Computed values

When LaIr2 in Fd-3m is calculated with PBEsol, the average DOS within approximately ±0.4 eV of the Fermi level is 0.691 states/eV per atom.

We ran HSE06 on the (11-20) surface of InGa2SbAs2 in P3m1 (6.4 Å film) and found that its E_vac − E_CBM is 4.34 eV.

When In_Sn (site 2 of 2) in Ge₂Sn in P3m1, #156 (1-in-8 replacement) is calculated with PBE, the unit cell dimension a is 4.278 Å, the c lattice constant is 10.55 Å, the avg. dopant–NN distance (4 neighbors) is 2.635 Å and the relative change in volume per atom is -0.178 %.

We ran LAK on O_N (site 2 of 4) in ordered Ge₁.₅Si₁.₅N₄ in C2, #5 (1-in-16 replacement) (remark: doubtful: it includes the strain energy of another functional's geometry) and found that its substitution energy is -0.88 eV.

We ran PBE on IrCo₄ in C2/m, #12 and found that its heat of formation is 0.05 eV per atom.

We ran HSEsol on a 2D sheet of MnPtSe₃S and found that its magnetic moment per atom is 0.50 μB per atom.

We ran PBEsol on the (10-10) surface of AuAg in R-3m (4.2 Å film) and found that its average DOS within approximately ±0.2 eV of the Fermi level is 0.312 states/eV per atom.

We ran PET-OMat-S+D3(BJ) (machine-learned potential) on HfSnS₄ in P2/m, #10 and found that its average volume per atom is 22.2 Å^3/atom.